{"formula": "a-InGaZnO (In:Ga:Zn = 2:1:2)", "case": "O atom (bonded to 2 In and 1 Zn; 2.03 Å from the defect) at interstitial H (charge -1; as a hydroxyl; nearest metals Zn at 2.4 Å, In at 2.5 Å, Zn at 2.7 Å, In at 2.9 Å and In at 3.0 Å)", "xc": "r²SCAN", "remark": "such values missed their lab check; a learned potential made the glass; it may ionize in a larger cell; metals trap two of the electrons, and in HSE06 such forms are almost never as stable as charge +1", "C_Q(¹⁷O) [MHz]": 5.26, "asymmetry parameter η of the electric field gradient tensor": 0.38}
{"formula": "amorphous In-Ga mixed oxide with a molar In-to-Ga ratio of 1:2", "case": "O atom (bonded to 2 In and 1 Ga; 3.13 Å from the defect) at an O vacancy holding two H (charge +2; as one H on metal and a hydroxyl; the missing O was bonded to 3 Ga; nearest metals Ga at 2.0 Å, Ga at 2.1 Å, Ga at 2.3 Å, Ga at 2.8 Å and Ga at 3.1 Å)", "xc": "r²SCAN", "remark": "such values missed their lab check; a learned potential made the glass", "C_Q(¹⁷O) [MHz]": 5.53, "asymmetry parameter η of the electric field gradient tensor": 0.36}
{"formula": "amorphous In-Zn mixed oxide with a molar In-to-Zn ratio of 1:2", "case": "O atom (bonded to 3 In and 1 Zn; 3.94 Å from the defect) at an O vacancy holding one H (charge +1; as H on metal; the missing O was bonded to 4 Zn; nearest metals Zn at 1.9 Å, Zn at 1.9 Å, Zn at 2.0 Å, Zn at 2.5 Å and Zn at 3.5 Å)", "xc": "r²SCAN", "remark": "such values missed their lab check; a learned potential made the glass", "C_Q(¹⁷O) [MHz]": -1.87, "asymmetry parameter η of the electric field gradient tensor": 0.89}
{"formula": "amorphous Ga2O3", "case": "O atom (bonded to 3 Ga; 2.20 Å from the defect) at an O vacancy holding two H (charge 0; as two H on metals; the missing O was bonded to 3 Ga; nearest metals Ga at 1.6 Å, Ga at 2.0 Å, Ga at 2.1 Å, Ga at 3.0 Å and Ga at 3.6 Å)", "xc": "r²SCAN", "remark": "such values missed their lab check; a learned potential made the glass", "C_Q(¹⁷O) [MHz]": 6.08, "asymmetry parameter η of the electric field gradient tensor": 0.08}
{"formula": "amorphous In-Ga mixed oxide with a molar In-to-Ga ratio of 1:1", "case": "O atom (bonded to 1 In and 3 Ga at 1.97 to 2.51 Å), pristine structure from quench run 8", "xc": "r²SCAN", "remark": "such values missed their lab check; a learned potential made the glass", "C_Q(¹⁷O) [MHz]": 3.98, "asymmetry parameter η of the electric field gradient tensor": 0.88}
{"formula": "a-InGaZnO (In:Ga:Zn = 3:1:1)", "case": "O atom (bonded to 4 In; 3.15 Å from the defect) at an O vacancy holding one H (charge -1; as H on metal; the missing O was bonded to 3 In and 1 Zn; nearest metals In at 2.0 Å, Zn at 2.2 Å, In at 2.3 Å, In at 2.3 Å and Ga at 3.0 Å)", "xc": "r²SCAN", "remark": "such values missed their lab check; a learned potential made the glass; it may ionize in a larger cell; metals trap two of the electrons, and in HSE06 such forms are almost never as stable as charge +1; includes a lasting rearrangement of the glass", "C_Q(¹⁷O) [MHz]": -1.53, "asymmetry parameter η of the electric field gradient tensor": 0.41}
{"formula": "amorphous In-Ga mixed oxide with a molar In-to-Ga ratio of 1:5", "case": "O atom (bonded to 1 In and 2 Ga; 3.93 Å from the defect) at interstitial H (charge -1; as a hydroxyl; nearest metals Ga at 2.4 Å, Ga at 2.5 Å, In at 2.6 Å, Ga at 3.0 Å and Ga at 3.1 Å)", "xc": "LAK on r²SCAN geometries", "remark": "such values missed their lab check; a learned potential made the glass; metals trap two of the electrons, and in HSE06 such forms are almost never as stable as charge +1", "C_Q(¹⁷O) [MHz]": 4.13}
{"formula": "a-InGaZnO (In:Ga:Zn = 2:1:3)", "case": "O atom (bonded to 1 In and 3 Zn; 3.34 Å from the defect) at an O vacancy (charge 0; the missing O was bonded to 1 In and 3 Zn; nearest metals In at 1.4 Å, Zn at 1.9 Å, Zn at 2.0 Å, Zn at 2.2 Å and Zn at 3.2 Å)", "xc": "r²SCAN", "remark": "such values missed their lab check; a learned potential made the glass; the sign means little, as η is near 1", "C_Q(¹⁷O) [MHz]": 0.89, "asymmetry parameter η of the electric field gradient tensor": 0.95}
{"formula": "amorphous Ga-Zn mixed oxide with a molar Ga-to-Zn ratio of 1:2", "case": "O atom (bonded to 2 Ga and 1 Zn at 1.85 to 1.96 Å), pristine structure from quench run 7", "xc": "HSE06 on r²SCAN geometries", "remark": "such values missed their lab check; a learned potential made the glass", "C_Q(¹⁷O) [MHz]": 5.45}
{"formula": "a-InGaZnO (In:Ga:Zn = 4:1:1)", "case": "O atom (bonded to 2 In and 1 Zn; 2.50 Å from the defect) at interstitial H (charge +1; as a hydroxyl; nearest metals Zn at 2.3 Å, Ga at 2.5 Å, In at 2.6 Å, In at 3.4 Å and In at 3.4 Å)", "xc": "r²SCAN", "remark": "such values missed their lab check; a learned potential made the glass; includes a lasting rearrangement of the glass", "C_Q(¹⁷O) [MHz]": 3.81, "asymmetry parameter η of the electric field gradient tensor": 0.61}
{"formula": "amorphous InGaZnO₄ cooled from the melt at 3 K/ps", "case": "O atom (bonded to 2 Ga and 1 Zn; 3.37 Å from the defect) at interstitial H (charge -1; as a hydroxyl; nearest metals Ga at 2.3 Å, Zn at 2.4 Å, Zn at 2.5 Å, Zn at 2.6 Å and In at 2.6 Å)", "xc": "r²SCAN", "remark": "such values missed their lab check; a learned potential made the glass; it may ionize in a larger cell; metals trap two of the electrons, and in HSE06 such forms are almost never as stable as charge +1", "C_Q(¹⁷O) [MHz]": 4.65, "asymmetry parameter η of the electric field gradient tensor": 0.26}
{"formula": "amorphous In-Zn oxide (In:Zn = 1:1)", "case": "O atom (bonded to 4 In; 3.83 Å from the defect) at interstitial H (charge +1; as a hydroxyl; nearest metals Zn at 2.5 Å, Zn at 2.5 Å, In at 2.7 Å, In at 3.0 Å and In at 3.0 Å)", "xc": "r²SCAN", "remark": "such values missed their lab check; a learned potential made the glass", "C_Q(¹⁷O) [MHz]": 2.47, "asymmetry parameter η of the electric field gradient tensor": 0.61}
{"formula": "amorphous In-Ga oxide (In:Ga = 2:1)", "case": "O atom (bonded to 3 In and 1 Ga; 3.18 Å from the defect) at two interstitial H from a split H2 (charge 0; as one H on metal and a hydroxyl; the metals nearest to either H are In at 1.8 Å, Ga at 2.6 Å, In at 2.7 Å, In at 2.7 Å and In at 2.8 Å)", "xc": "LAK on r²SCAN geometries", "remark": "such values missed their lab check; a learned potential made the glass", "C_Q(¹⁷O) [MHz]": 2.16}
{"formula": "a-InGaZnO (In:Ga:Zn = 3:2:1)", "case": "O atom (bonded to 3 In; 3.08 Å from the defect) at an O vacancy (charge 0; the missing O was bonded to 4 In; nearest metals In at 1.7 Å, In at 2.1 Å, In at 2.1 Å, In at 2.3 Å and Ga at 3.3 Å)", "xc": "HSE06 on r²SCAN geometries", "remark": "such values missed their lab check; a learned potential made the glass", "C_Q(¹⁷O) [MHz]": 6.17}
{"formula": "amorphous Ga-Zn mixed oxide with a molar Ga-to-Zn ratio of 1:1", "case": "O atom (bonded to 1 Ga and 2 Zn; 3.53 Å from the defect) at interstitial H (charge -1; as H on metal; nearest metals Zn at 1.6 Å, Zn at 1.8 Å, Ga at 3.1 Å, Ga at 3.2 Å and Zn at 3.3 Å)", "xc": "LAK on r²SCAN geometries", "remark": "such values missed their lab check; a learned potential made the glass; usually not the lowest form at this charge", "C_Q(¹⁷O) [MHz]": 4.48}
{"formula": "amorphous In-Zn mixed oxide with a molar In-to-Zn ratio of 1:3", "case": "O atom (bonded to 2 In and 2 Zn; 3.69 Å from the defect) at interstitial H (charge +1; as a hydroxyl; nearest metals Zn at 2.4 Å, Zn at 2.5 Å, In at 2.6 Å, In at 2.7 Å and In at 2.7 Å)", "xc": "r²SCAN", "remark": "such values missed their lab check; a learned potential made the glass", "C_Q(¹⁷O) [MHz]": 2.89, "asymmetry parameter η of the electric field gradient tensor": 0.80}
{"formula": "a-InGaZnO (In:Ga:Zn = 5:1:3)", "case": "O atom (bonded to 2 In, 1 Ga and 1 Zn; to 1 In, 1 Ga and 1 Zn without the defect; 3.60 Å from the defect) at an O vacancy holding one H (charge -1; as H on metal; the missing O was bonded to 2 In and 2 Zn; nearest metals Zn at 1.7 Å, Zn at 2.0 Å, In at 2.3 Å, In at 2.4 Å and Ga at 3.5 Å)", "xc": "HSE06 on r²SCAN geometries", "remark": "such values missed their lab check; a learned potential made the glass; it may ionize in a larger cell; metals trap two of the electrons, and in HSE06 such forms are almost never as stable as charge +1; the sign means little, as η is near 1", "C_Q(¹⁷O) [MHz]": -3.22}
{"formula": "amorphous Ga-Zn oxide (Ga:Zn = 5:1)", "case": "O atom (bonded to 2 Ga and 1 Zn; 2.28 Å from the defect) at interstitial H (charge +1; as a hydroxyl; nearest metals Ga at 2.4 Å, Ga at 2.4 Å, Ga at 2.8 Å, Ga at 3.0 Å and Ga at 3.1 Å)", "xc": "HSE06 on r²SCAN geometries", "remark": "such values missed their lab check; a learned potential made the glass", "C_Q(¹⁷O) [MHz]": 5.42}
{"formula": "amorphous In-Ga-Zn oxide (In:Ga:Zn = 5:1:6)", "case": "O atom (bonded to 1 Ga and 3 Zn; 2.75 Å from the defect) at an O vacancy holding two H (charge +2; as one H on metal and a hydroxyl; the missing O was bonded to 2 In and 1 Ga; nearest metals Ga at 1.8 Å, In at 2.3 Å, In at 2.4 Å, Zn at 3.4 Å and Zn at 3.7 Å)", "xc": "HSE06 on r²SCAN geometries", "remark": "such values missed their lab check; a learned potential made the glass", "C_Q(¹⁷O) [MHz]": 1.94}
{"formula": "amorphous In-Zn mixed oxide with a molar In-to-Zn ratio of 2:1", "case": "O atom (bonded to 2 In and 2 Zn; 2.72 Å from the defect) at interstitial H (charge -1; as H on metal; nearest metals Zn at 1.9 Å, In at 2.0 Å, Zn at 2.1 Å, Zn at 2.8 Å and In at 3.3 Å)", "xc": "HSE06 on r²SCAN geometries", "remark": "such values missed their lab check; a learned potential made the glass; usually not the lowest form at this charge; the sign means little, as η is near 1", "C_Q(¹⁷O) [MHz]": 2.50}
{"formula": "a-InGaZnO (In:Ga:Zn = 1:2:1)", "case": "O atom (bonded to 1 In and 2 Ga; 3.66 Å from the defect) at an O vacancy holding one H (charge -1; as H on metal; the missing O was bonded to 1 In, 1 Ga and 1 Zn; nearest metals Zn at 1.7 Å, Ga at 1.9 Å, In at 2.6 Å, Ga at 3.0 Å and Ga at 3.4 Å)", "xc": "r²SCAN", "remark": "such values missed their lab check; a learned potential made the glass; it may ionize in a larger cell; metals trap two of the electrons, and in HSE06 such forms are almost never as stable as charge +1", "C_Q(¹⁷O) [MHz]": -3.57, "asymmetry parameter η of the electric field gradient tensor": 0.80}
{"formula": "amorphous In-Zn oxide (In:Zn = 5:1)", "case": "O atom (bonded to 2 In and 1 Zn; 3.63 Å from the defect) at an O vacancy holding one H (charge +1; as H on metal; the missing O was bonded to 3 In; nearest metals In at 2.0 Å, In at 2.3 Å, In at 2.3 Å, Zn at 3.0 Å and In at 3.4 Å)", "xc": "HSE06 on r²SCAN geometries", "remark": "such values missed their lab check; a learned potential made the glass", "C_Q(¹⁷O) [MHz]": 3.55}
{"formula": "amorphous In-Zn mixed oxide with a molar In-to-Zn ratio of 1:5", "case": "O atom (bonded to 2 In and 2 Zn; 3.29 Å from the defect) at an O vacancy (charge 0; the missing O was bonded to 1 In and 3 Zn; nearest metals In at 2.1 Å, Zn at 2.2 Å, Zn at 2.5 Å, Zn at 2.7 Å and Zn at 3.1 Å)", "xc": "LAK on r²SCAN geometries", "remark": "such values missed their lab check; a learned potential made the glass; it may ionize in a larger cell", "C_Q(¹⁷O) [MHz]": 3.26}
{"formula": "a-InGaZnO (In:Ga:Zn = 1:3:2)", "case": "O atom (bonded to 2 Ga and 1 Zn; 2.71 Å from the defect) at interstitial H (charge -1; as H on metal; nearest metals Ga at 1.8 Å, In at 1.9 Å, Ga at 3.1 Å, Ga at 3.3 Å and Ga at 3.3 Å)", "xc": "r²SCAN", "remark": "such values missed their lab check; a learned potential made the glass; usually not the lowest form at this charge; includes a lasting rearrangement of the glass; the sign means little, as η is near 1", "C_Q(¹⁷O) [MHz]": 3.90, "asymmetry parameter η of the electric field gradient tensor": 0.99}
{"formula": "a-InGaZnO (In:Ga:Zn = 1:3:6)", "case": "O atom (bonded to 4 Zn; 3.60 Å from the defect) at an O vacancy (charge +2; the missing O was bonded to 1 Ga and 3 Zn; nearest metals Zn at 2.0 Å, Zn at 2.1 Å, Zn at 2.1 Å, Ga at 2.5 Å and Zn at 3.2 Å)", "xc": "LAK on r²SCAN geometries", "remark": "such values missed their lab check; a learned potential made the glass; the sign means little, as η is near 1", "C_Q(¹⁷O) [MHz]": -1.77}
{"formula": "amorphous In-Ga-Zn oxide (In:Ga:Zn = 1:4:1)", "case": "O atom (bonded to 1 In and 2 Ga at 1.81 to 2.09 Å), defect-free, quenched sample 8", "xc": "HSE06 on r²SCAN geometries", "remark": "such values missed their lab check; a learned potential made the glass", "C_Q(¹⁷O) [MHz]": 4.80}
{"formula": "a-InGaZnO (In:Ga:Zn = 2:2:1)", "case": "O atom (bonded to 1 In and 2 Ga; 2.73 Å from the defect) at interstitial H (charge -1; as a hydroxyl; nearest metals In at 2.6 Å, Ga at 2.7 Å, In at 2.8 Å, Ga at 2.8 Å and In at 2.8 Å)", "xc": "r²SCAN", "remark": "such values missed their lab check; a learned potential made the glass; metals trap two of the electrons, and in HSE06 such forms are almost never as stable as charge +1; includes a lasting rearrangement of the glass", "C_Q(¹⁷O) [MHz]": 5.63, "asymmetry parameter η of the electric field gradient tensor": 0.49}
{"formula": "a-InGaZnO (In:Ga:Zn = 1:1:4)", "case": "O atom (bonded to 1 In and 3 Zn; to 1 In and 2 Zn without the defect; 2.78 Å from the defect) at interstitial H (charge -1; as a hydroxyl; nearest metals Ga at 2.5 Å, Zn at 2.6 Å, Zn at 2.6 Å, Zn at 2.9 Å and Ga at 2.9 Å)", "xc": "r²SCAN", "remark": "such values missed their lab check; a learned potential made the glass; it may ionize in a larger cell; metals trap two of the electrons, and in HSE06 such forms are almost never as stable as charge +1", "C_Q(¹⁷O) [MHz]": -1.90, "asymmetry parameter η of the electric field gradient tensor": 0.81}
{"formula": "a-InGaZnO (In:Ga:Zn = 1:1:2)", "case": "O atom (bonded to 2 In and 2 Zn at 1.97 to 2.16 Å), pristine structure from quench run 7", "xc": "HSE06 on r²SCAN geometries", "remark": "such values missed their lab check; a learned potential made the glass; the sign means little, as η is near 1", "C_Q(¹⁷O) [MHz]": -3.26}
{"formula": "amorphous In-Ga-Zn oxide (In:Ga:Zn = 2:3:1)", "case": "O atom (bonded to 1 In and 2 Ga; 2.70 Å from the defect) at an O vacancy with one H 2.0 Å away (charge -1; as H on metal; the missing O was bonded to 1 In and 2 Ga; the metals nearest to the vacant site are In at 1.5 Å, Ga at 2.0 Å, Ga at 2.6 Å, Zn at 3.3 Å and Ga at 3.4 Å)", "xc": "LAK on r²SCAN geometries", "remark": "such values missed their lab check; a learned potential made the glass; it may ionize in a larger cell; metals trap two of the electrons, and in HSE06 such forms are almost never as stable as charge +1; the sign means little, as η is near 1", "C_Q(¹⁷O) [MHz]": 2.95}
{"formula": "amorphous Ga-Zn mixed oxide with a molar Ga-to-Zn ratio of 1:5", "case": "O atom (bonded to 4 Zn; 3.24 Å from the defect) at an O vacancy (charge +2; the missing O was bonded to 1 Ga and 3 Zn; nearest metals Zn at 2.2 Å, Zn at 2.4 Å, Zn at 2.8 Å, Ga at 2.9 Å and Ga at 3.1 Å)", "xc": "LAK on r²SCAN geometries", "remark": "such values missed their lab check; a learned potential made the glass; includes a lasting rearrangement of the glass", "C_Q(¹⁷O) [MHz]": 1.65}
{"formula": "amorphous Ga-Zn mixed oxide with a molar Ga-to-Zn ratio of 2:1", "case": "O atom (bonded to 2 Ga and 2 Zn; to 2 Ga and 1 Zn without the defect; 3.75 Å from the defect) at an O vacancy with one H 2.0 Å away (charge -1; as H on metal; the missing O was bonded to 2 Ga and 2 Zn; the metals nearest to the vacant site are Ga at 1.5 Å, Zn at 1.6 Å, Ga at 2.0 Å, Zn at 2.7 Å and Zn at 2.8 Å)", "xc": "LAK on r²SCAN geometries", "remark": "such values missed their lab check; a learned potential made the glass; metals trap two of the electrons; the sign means little, as η is near 1", "C_Q(¹⁷O) [MHz]": -3.05}